TASK run on vacant O site near the interface of the HfO2/SiO2 stack on the (001) face of Si, 0.8 Å into the amorphous SiO2 from interface 3, the second interface of SiO2 with HfO2, at a site bonded to 2 Hf + 1 Si (remark: one site in one model; one charge is only metastable; the defect moves or rebonds away from this site; not converged with the cell's size; the same calculation in HSE06 missed its lab check) finished: +2/0 trap level above the silicon valence band edge = -0.37 eV, +1/0 trap level above the silicon valence band edge = -1.03 eV
r2SCAN run on Pt on Si's site near the interface of SiO2 on Si(001), 3.6 Å into the Si from interface 1 (remark: one site in one model) finished: 0/-1 trap level above the silicon valence band edge = 0.60 eV